{"formula": "NaSn₂(AsO₄)₃", "sg": "R3̄c, rhombohedral", "xc": "r2SCAN", "⟨V_Bader⟩(Na) [Å^3]": 9.5, "⟨V_Bader⟩(Sn) [Å^3]": 9.6, "⟨V_Bader⟩(As) [Å^3]": 7.8, "⟨V_Bader⟩(O) [Å^3]": 17.3}
{"formula": "Sr₂MnS₂F₂", "sg": "P4̄m2, tetragonal", "xc": "r2SCAN", "size of the Mn NMR quadrupolar coupling C_Q [MHz]": 0.824, "highest Mn NQR frequency [MHz]": 0.247, "S-site V_zz [×10²¹ V/m²]": 4.92, "asymmetry parameter η of the S EFG tensor": 0.85, "size of the S NMR quadrupolar coupling C_Q [MHz]": 8.25, "highest S NQR frequency [MHz]": 4.59}
{"formula": "LaSc₄In₅", "sg": "P4/mmm, tetragonal", "xc": "r2SCAN", "heat of formation [eV per atom]": -0.53}
{"formula": "La₅NiAu₂", "sg": "Pbam, orthorhombic", "xc": "r2SCAN", "(ρλ)_max (worst transport axis) [×10⁻¹⁶ Ω m²]": 37.2}
{"formula": "C₉H₁₀ClN₃O₅Ru", "sg": "P1̄, triclinic", "xc": "r²SCAN+rVV10", "average Ru Bader charge [e]": 1.13, "average C Bader charge [e]": 0.72, "average O Bader charge [e]": -1.10, "average N Bader charge [e]": -1.09, "average H Bader charge [e]": 0.18, "average Cl Bader charge [e]": -0.65}
{"formula": "BaAu2BiAs", "sg": "P21/m", "xc": "r²SCAN+rVV10", "5p-projected electron count per Ba site in the occupied bands": 6.0, "E_F-referenced center of mass of the occupied Ba 5p partial DOS [eV]": -13.82, "5d-projected electron count per Au site in the occupied bands": 9.7, "E_F-referenced center of mass of the occupied Au 5d partial DOS [eV]": -4.70, "6s-projected electron count per Bi site in the occupied bands": 1.9, "E_F-referenced center of mass of the occupied Bi 6s partial DOS [eV]": -11.02}
{"formula": "Sc₅Ru₄Pt", "sg": "P4/mmm, tetragonal", "xc": "r2SCAN", "elastic constant C11 [GPa]": 257, "elastic constant C12 [GPa]": 101, "elastic constant C13 [GPa]": 98.4, "elastic constant C33 [GPa]": 264, "elastic constant C44 [GPa]": 48.3, "elastic constant C66 [GPa]": 52.9}
{"formula": "AgCrHfS₄", "sg": "Cm, monoclinic", "xc": "HSE06", "computed band-gap energy [eV]": 1.76}